optB88-vdW gives Fe substituting for V in Mg2VO4 [Fd-3m] (1 in 4) a density of electronic states g(E) within roughly 0.4 eV on either side of the Fermi level of 0.368 states/eV per atom, a spin polarization near the Fermi level of 45.69 %, a total magnetic moment per cell of 7.053 Bohr magnetons and a maximum local spin moment of 3.891 Bohr magnetons.
r²SCAN predicts that Ca substituting for Sm in SmAu2Si2 [I4/mmm] (1 in 5) has a density of electronic states g(E) within roughly 0.4 eV on either side of the Fermi level of 0.597 states/eV per atom, a spin polarization near the Fermi level of 54.02 %, a total magnetic moment per cell of 22.57 Bohr magnetons and a maximum local spin moment of 5.295 Bohr magnetons.
r2SCAN+SOC predicts that neutral Ge on the As site (5-fold site) in As$_{3}$GeIr$_{4}$La$_{2}$ [P$\bar{4}$m2] (supercell size: 30 atoms) has a density of electronic states g(E) within roughly 0.4 eV on either side of the Fermi level of 0.484 states/eV per atom.
DFT-LDA predicts that HfSbY [P4/nmm] has a density of electronic states g(E) within roughly 0.4 eV on either side of the Fermi level of 0.793 states/eV per atom.
GGA-PBEsol gives a neutral missing Rh atom in La$_{3}$Rh$_{2}$ [R$\bar{3}$] (supercell size: 30 atoms) a density of electronic states g(E) within roughly 0.4 eV on either side of the Fermi level of 0.863 states/eV per atom.
HISS gives a neutral Pd vacancy in La2PdZn [P21/m] (32-atom cell) a density of electronic states g(E) within roughly 0.4 eV on either side of the Fermi level of 0.768 states/eV per atom.
r²SCAN gives Sc2HfZr3Al6 [Imm2] a density of electronic states g(E) within roughly 0.4 eV on either side of the Fermi level of 0.705 states/eV per atom and a ΔH$_{mix}$ relative to ScZr$_{2}$Al$_{3}$ (Imma) and ScHf$_{2}$Al$_{3}$ (Imma) of 3.388 meV per atom.
r²SCAN predicts that As substituting for Ge (site 1 of 2) in Ni$_{2}$Ge (dinickel germanide) [P$\bar{6}$2m] (1/9 substitution) has a density of electronic states g(E) within roughly 0.4 eV on either side of the Fermi level of 0.350 states/eV per atom.
GGA-PBEsol gives Mg substituting for Ag in AgGaO$_{4}$Zn$_{2}$ [I$\bar{4}$2m] (1/4 substitution) a density of electronic states g(E) within roughly 0.4 eV on either side of the Fermi level of 0.046 states/eV per atom.
HISS predicts that W substituting for Sc (6-fold site) in IrSc$_{2}$ [Fd$\bar{3}$m] (1/16 substitution) has a density of electronic states g(E) within roughly 0.4 eV on either side of the Fermi level of 0.619 states/eV per atom.
r2SCAN+SOC predicts that SrRh2Ga2 [I4/mmm] has a density of electronic states g(E) within roughly 0.4 eV on either side of the Fermi level of 0.314 states/eV per atom.
HSE predicts that neutral Mg on the Zn site in IrMgZn [C2/m] (supercell size: 36 atoms) has a density of electronic states g(E) within roughly 0.4 eV on either side of the Fermi level of 0.399 states/eV per atom.
r²SCAN gives AlCoFe$_{7}$Nb$_{3}$ [P3m1] (remark: not the ground state) a density of electronic states g(E) within roughly 0.4 eV on either side of the Fermi level of 0.786 states/eV per atom, a spin polarization near the Fermi level of 18.86 % and a maximum local spin moment of 2.562 Bohr magnetons.
HISS gives a neutral Al vacancy (site 1 of 2) in Mo12IrNiAl2 [Pmm2] (32-atom cell) (remark: doubtful: the average over energy may be far from the value at the Fermi level itself, and can even change the other way) a density of electronic states g(E) within roughly 0.4 eV on either side of the Fermi level of 0.628 states/eV per atom.
GGA-PBEsol predicts that Ge$_{2}$Ni$_{3}$Si$_{2}$ [Cm] has a density of electronic states g(E) within roughly 0.4 eV on either side of the Fermi level of 0.340 states/eV per atom and a ΔH$_{mix}$ relative to Ni$_{3}$Si$_{4}$ (R$\bar{3}$m) and Ni$_{3}$Ge$_{4}$ (R$\bar{3}$m) of 21.59 meV per atom.
HSE predicts that Sn substituting for Al in AlPd [P2$_{1}$3] (1/16 substitution) has a density of electronic states g(E) within roughly 0.4 eV on either side of the Fermi level of 0.182 states/eV per atom.
GGA-PBEsol gives a neutral missing Sc atom (site 2 of 3) in LaSc$_{3}$Zn$_{4}$ [P4/mmm] (supercell size: 32 atoms) a density of electronic states g(E) within roughly 0.4 eV on either side of the Fermi level of 0.912 states/eV per atom.
GGA-PBEsol gives Ga substituting for Fe in ClFeLiMoO$_{4}$ [P2$_{1}$/m] (1/4 substitution) a density of electronic states g(E) within roughly 0.4 eV on either side of the Fermi level of 0.326 states/eV per atom, a spin polarization near the Fermi level of -98.59 %, a total magnetic moment per cell of 11 Bohr magnetons and a maximum local spin moment of 3.221 Bohr magnetons.
GGA-PBEsol predicts that Sc substituting for Ni (14-fold site) in Ni$_{4}$Ti$_{3}$ [R$\bar{3}$] (1/16 substitution) has a density of electronic states g(E) within roughly 0.4 eV on either side of the Fermi level of 1.063 states/eV per atom.
r²SCAN predicts that a neutral missing Mo atom in Ir$_{2}$MoRu$_{4}$W [Amm2] (supercell size: 32 atoms) has a density of electronic states g(E) within roughly 0.4 eV on either side of the Fermi level of 0.800 states/eV per atom.
N12 gives Pt substituting for Fe in D019 Fe$_{3}$Ga (5.56% Pt doping) a density of electronic states g(E) within roughly 0.4 eV on either side of the Fermi level of 0.816 states/eV per atom, a spin polarization near the Fermi level of -30.52 %, a total magnetic moment per cell of 37.53 Bohr magnetons and a maximum local spin moment of 2.283 Bohr magnetons.
r2SCAN+D3(BJ)-ATM+SOC predicts that a substitutional Ce impurity in body-centered cubic tungsten (1/32 substitution) has a density of electronic states g(E) within roughly 0.4 eV on either side of the Fermi level of 0.432 states/eV per atom.
HSE gives B$_{3}$CaN$_{6}$Sr$_{4}$ [Im$\bar{3}$m] a density of electronic states g(E) within roughly 0.4 eV on either side of the Fermi level of 0.332 states/eV per atom.
optPBE-vdW predicts that Sn$_{2}$Ta [Fddd] has a density of electronic states g(E) within roughly 0.4 eV on either side of the Fermi level of 0.519 states/eV per atom.
SCAN+rVV10 gives Ag substituting for Cu in CuIn$_{4}$Mg [I4/mcm] (1/4 substitution) (remark: doubtful) a density of electronic states g(E) within roughly 0.4 eV on either side of the Fermi level of 0.282 states/eV per atom.
r2SCAN+D3(BJ)-ATM predicts that Mo$_{13}$Ti$_{3}$ [Amm2] has a density of electronic states g(E) within roughly 0.4 eV on either side of the Fermi level of 0.600 states/eV per atom.
TM predicts that Cd substituting for Sc in Sc$_{2}$C (discandium carbide) [P$\bar{3}$m1] (1/18 substitution) has a density of electronic states g(E) within roughly 0.4 eV on either side of the Fermi level of 0.720 states/eV per atom.
DFT-LDA gives TiNiSi-type GePtTi a density of electronic states g(E) within roughly 0.4 eV on either side of the Fermi level of 0.493 states/eV per atom.
DFT-LDA gives Si substituting for C in AsC$_{2}$Ti$_{3}$ [P6$_{3}$/mmc] (1/16 substitution) a density of electronic states g(E) within roughly 0.4 eV on either side of the Fermi level of 0.440 states/eV per atom.
r²SCAN gives a neutral missing In atom (site 2 of 3) in In$_{6}$Pd [P4/mmm] (supercell size: 28 atoms) a density of electronic states g(E) within roughly 0.4 eV on either side of the Fermi level of 0.451 states/eV per atom.
HSE predicts that Mg4FePt5Pd4 [Cm] (middle pair) has a density of electronic states g(E) within roughly 0.4 eV on either side of the Fermi level of 0.337 states/eV per atom, a spin polarization near the Fermi level of -8.83 %, a total magnetic moment per cell of 7.851 Bohr magnetons and a maximum local spin moment of 3.637 Bohr magnetons.
HSE gives Zn substituting for Ag (site 1 of 2) in AgBa$_{2}$ [P31m] (1/9 substitution) a density of electronic states g(E) within roughly 0.4 eV on either side of the Fermi level of 1.002 states/eV per atom.